First-principles data

r²SCAN gives cuspidine (Ca<sub>4</sub>Si<sub>2</sub>O<sub>7</sub>F<sub>2</sub>) a wavenumber of the most intense infrared band of 969 cm^-1, an absolute infrared intensity of the most intense band of 1435 km/mol, a total infrared absorption intensity of 8489 km/mol and a max. polar LO freq. of 1075 cm^-1.

r2SCAN and HSE06 gives Cu1 O4 Pt1 Zn1 (No. 74) a wavenumber of the most intense infrared band of 546 cm^-1, an absolute infrared intensity of the most intense band of 943 km/mol, a total infrared absorption intensity of 3025 km/mol and a max. polar LO freq. of 668 cm^-1.

r2SCAN+U and HSE06 gives SrZnNiF6 (P-31c) a wavenumber of the most intense infrared band of 347 cm^-1, an absolute infrared intensity of the most intense band of 952 km/mol, a total infrared absorption intensity of 1847 km/mol and a max. polar LO freq. of 488 cm^-1.

r2SCAN+U and HSE06 predicts that Cr4V2O9 (P-3c1) has a wavenumber of the most intense infrared band of 504 cm^-1, an absolute infrared intensity of the most intense band of 5401 km/mol, a total infrared absorption intensity of 13806 km/mol and a max. polar LO freq. of 740 cm^-1.

r2SCAN and HSE06 gives Ba2 C2 F3 Gd1 O6 (No. 60) a wavenumber of the most intense infrared band of 1511 cm^-1, an absolute infrared intensity of the most intense band of 2278 km/mol, a total infrared absorption intensity of 8159 km/mol and a max. polar LO freq. of 1587 cm^-1.

r2SCAN+U and HSE06 gives Fe4 Mn1 O8 Zn1 (No. 216) a wavenumber of the most intense infrared band of 312 cm^-1, an absolute infrared intensity of the most intense band of 7154 km/mol, a total infrared absorption intensity of 10988 km/mol and a max. polar LO freq. of 629 cm^-1.

r2SCAN+rVV10 and r2SCAN predicts that AgInSiSe4 (I-4) has a wavenumber of the most intense infrared band of 398 cm^-1, an absolute infrared intensity of the most intense band of 718 km/mol, a total infrared absorption intensity of 1594 km/mol and a max. polar LO freq. of 433 cm^-1.

r2SCAN+rVV10 and r2SCAN gives Al1 Bi1 Se3 (No. 40) a wavenumber of the most intense infrared band of 396 cm^-1, an absolute infrared intensity of the most intense band of 522 km/mol, a total infrared absorption intensity of 1646 km/mol and a max. polar LO freq. of 426 cm^-1.